First-principles data

Compound & Functional & Remark & Result \\
\hline
amorphous Ti50Pb40Ba10 oxide & r2SCAN+rVV10 & a learned potential made the glass & mass density ρ$_{m}$ 6.143 g/cm3; Young's modulus E 56.0 GPa; average cation coordination 5.40; mean bond distance 2.246 Å; formation energy per atom -2.68 eV atom⁻¹ \\
amorphous Fe70Si20Ta10 & r²SCAN & a learned potential made the glass & mass density ρ$_{m}$ 8.368 g/cm3; average CN 12.5; mean bond distance 2.611 Å; formation energy per atom -0.0601 eV atom⁻¹ \\
a-(ZnO)$_{0.663}$(Ga$_{2}$O$_{3}$)$_{0.205}$(HfO$_{2}$)$_{0.133}$ & r2SCAN+rVV10 & a learned potential made the glass & mass density ρ$_{m}$ 5.966 g/cm3; Young's modulus E 103 GPa; average cation coordination 4.52; mean bond distance 1.971 Å; formation energy per atom -2.03 eV atom⁻¹ \\
a-As$_{5}$Se$_{95}$ & r2SCAN+rVV10 & a learned potential made the glass & mass density ρ$_{m}$ 4.213 g/cm3; Young's modulus E 11.5 GPa; average CN 2.04; mean bond distance 2.365 Å; formation energy per atom 0.0782 eV atom⁻¹ \\